Computed values

MgTe (I-43m); r2SCAN+rVV10; total magnetic moment per atom 0.00 μ_B/atom
RbLi3TiS4 (P21/m); HSEsol; total magnetic moment per atom 0.00 μ_B/atom
SrGa2GeSiO8 (C2/c); r2SCAN meta-GGA; total magnetic moment per atom 0.00 μ_B/atom
Ga2S5Ti (P-3m1, No. 164); r2SCAN+rVV10; total magnetic moment per atom 0.00 μ_B/atom
BaSc2Sn3 (P-1, No. 2); r2SCAN meta-GGA (remark: the magnetic order is undecided); total magnetic moment per atom 0.04 μ_B/atom
Ga5As4P (P-4m2); r2SCAN+rVV10; total magnetic moment per atom 0.00 μ_B/atom
silver aluminum oxide (Fmmm, No. 69); r2SCAN meta-GGA; total magnetic moment per atom 0.00 μ_B/atom
MnNbSi (P-62m, No. 189); GGA-PBEsol; total magnetic moment per atom 0.00 μ_B/atom
AsCCrSc (P63mc, No. 186); r2SCAN meta-GGA; total magnetic moment per atom 0.00 μ_B/atom
In2N4Zn3 (C2221, No. 20); r2SCAN meta-GGA; total magnetic moment per atom 0.00 μ_B/atom
NSc3 (P63/mmc, No. 194); r2SCAN meta-GGA (remark: the magnetic order is undecided); total magnetic moment per atom 0.26 μ_B/atom
Hf4Mg4N11V3 (C2/m, No. 12); r2SCAN meta-GGA; total magnetic moment per atom 0.00 μ_B/atom
Fe4N3 (P-43m, No. 215); r2SCAN meta-GGA; total magnetic moment per atom 0.00 μ_B/atom
Cr2RuS5 (Cc); r2SCAN+rVV10 (remark: the magnetic order is undecided); total magnetic moment per atom 0.75 μ_B/atom
BiGeNbSe6 (P-1, No. 2); r2SCAN+rVV10; total magnetic moment per atom 0.00 μ_B/atom
CdK4PSb (R3m, No. 160); r2SCAN meta-GGA; total magnetic moment per atom 0.00 μ_B/atom